First-principles data

With MACE-MPA-0 (machine-learned potential), we obtain for Ba2CuAuAs2 (C2/m) (+0.75% shear strain between [010] and [100]) an energy relative to the unstrained cell of 0.144 meV/atom and a shear stress of 0.228 GPa.

Calculations on Fe$_{3}$Ni$_{5}$ (Cmmm, #65) with EAM (force field) yield a shear modulus (Hill average) of 61.32 GPa, a Young's modulus (Hill average) of 161.8 GPa, a Poisson's ratio (Hill average) of 0.319, a longitudinal speed of sound in a polycrystal of 5.196 km/s, a transverse speed of sound in a polycrystal of 2.679 km/s and an elastic Debye temperature of 399.1 K.

Calculations on UNi$_{2}$Ge$_{2}$ (I4/mmm, #139) with LDA yield a density of states within about 0.4 eV of the Fermi level of 1.719 states/eV per atom and a largest spin moment on one atom of 1.702 μB.

Calculations on Zr$_{2}$N$_{2}$Te (Immm, #71) with r²SCAN yield an onset of strong absorption (10 per μm) of 2.523 eV, a reflectance at 589 nm of 31.45 %, a refractive index at 589 nm of 3.552, an extinction coefficient at 589 nm of 0.068, a refractive index at 193 nm of 1.994 and an extinction coefficient at 193 nm of 1.413.